Calculated properties

We ran DFT-r2SCAN on orthorhombic VYO3(001) (7.8 Å film) and found that its nearest-neighbor distance averaged over all atoms is 2.011 Å, its height difference between the highest and lowest nuclei in the film is 6.877 Å and its shortest interatomic distance d_min is 1.885 Å.

We ran DFT-r2SCAN on Ga4NAs2Sb(100) (I-42m, no. 121) (11.0 Å film) and found that its nearest-neighbor distance averaged over all atoms is 2.206 Å, its height difference between the highest and lowest nuclei in the film is 9.107 Å and its shortest interatomic distance d_min is 1.981 Å.

We ran DFT-r2SCAN on HgRb2GeSe4(001) (I-42m, no. 121) (6.9 Å film) and found that its nearest-neighbor distance averaged over all atoms is 2.609 Å, its height difference between the highest and lowest nuclei in the film is 7.014 Å and its shortest interatomic distance d_min is 2.247 Å.

We ran r2SCAN+D3(BJ) on a two-dimensional crystal of SnMo2WS8 (Pm, no. 6) (1 layer) and found that its nearest-neighbor distance averaged over all atoms is 2.425 Å, its vertical height h between the lowest and highest atoms is 3.142 Å, its length of lattice vector a is 3.258 Å and its unit-cell edge length b is 11.60 Å.